First-principles data

| formula | case | method | remark | Zn 2p core-level shift (CLS) from the mean Zn binding energy in the pristine film [eV] |
|---|---|---|---|---|
| a-InGaZnO4 (low density, 5.53 g/cc) | Zn atom (neighbours O at 1.92, 1.96, 1.98 and 2.02 Å; nearest metal Zn at 2.95 Å), undefected host, quenched structure no. 6 | HSE06 ΔSCF on r2SCAN geometries | not checked against measurements; a learned potential made the glass | 0.29 |